Simulation summary

Calculations on Ag2BeGeSe4 (I-4) with r2SCAN+rVV10 yield a total magnetic moment per atom of 0.00 μB per atom. Calculations on the Ca3Cu4Zn4 (310) surface (Immm) with DFT (r2SCAN) yield an E_surf of 0.89 J/m². With r2SCAN's bands fitted to HSE06's (with spin-orbit coupling), we obtain for Ba2ZnSb2 (Ibam) a SOC-included HSE06 gap of the input bands of 0.58 eV. Calculations on wolframite-type MgWO4 (P2/c) with hybrid DFT (HSE06) (remark: without LO-TO splitting) yield an ω_max(Γ) of 941 cm-1. Experiment gives it a highest zone-centre phonon of 916.8 cm⁻¹ (wolframite, highest Raman-active mode (Ag); infrared modes not listed, Raman spectroscopy). Calculations on In2BiP (I-42d) with DFT (r2SCAN) yield a phonon MFP at 50% of cumulative κL at 300 K from the Boltzmann transport equation with r2SCAN of 150.7 nm, a relative weight of four-phonon processes in the scattering of heat-conducting phonons at 300 K (r2SCAN Boltzmann transport) of 20.3 % and a lattice thermal conductivity enhancement on isotopic purification at 300 K (r2SCAN) of 0.07 %. With DFT (PBEsol), we obtain for the MnP-type nickel monosilicide (001) surface (spin polarization neglected) an E_surf of 2.03 J/m². Calculations on Mg3In2S6 (R3) (temperature: 300, mass of: In, mass: 69.7) with Boltzmann equation in PET-MAD, on a structure that the potential relaxed and DFT didn't, with In's mass set to 69.7 yield an average lattice thermal conductivity at 300 K from the Boltzmann transport equation (machine-learned potential, mass of one element changed) of 5.99 W/m·K, a largest principal value of the MLIP-BTE lattice thermal conductivity tensor at 300 K after mass substitution on one element of 6.66 W/m·K, a lowest directional κL at 300 K from the phonon Boltzmann transport equation using a machine-learning interatomic potential, with one element's mass modified of 5.65 W/m·K, a ratio of maximum to minimum directional lattice thermal conductivity at 300 K from the Boltzmann transport equation with a machine learning potential and a modified atomic mass for one element of 1.18, an average isotopically pure lattice thermal conductivity at 300 K (BTE, machine-learning potential, atomic mass of one element changed) of 6.04 W/m·K and a mean relative phonon linewidth at 300 K (BTE, machine-learning potential, one element's mass changed) of 1.10 %. With DFT (r2SCAN), we obtain for Dy3NiSn3 (Imm2) a mass per unit volume of 8.50 g cm⁻³, an energy relative to the most stable decomposition products of 94 meV atom⁻¹ and a DOS(EF) of 0.72 per eV per atom. With r2SCAN+rVV10, we obtain for SrAu2SiSe4 (I222) a volume of 25.9 Å³ per atom. Calculations on the rocksalt tin monoarsenide (110) surface (Fm-3m) with DFT (r2SCAN) yield an electron work function of 4.61 eV. With phonons alone in r2SCAN, at 300 K, we obtain for C15 LaNi2 (Fd-3m) an electronic mean free path ℓ at T = 300 K calculated with r²SCAN of 5.2 nm. Calculations on Ga4GeSb2Te (I-4) with hybrid DFT (HSE06) yield a calculated Eg of 0.89 eV.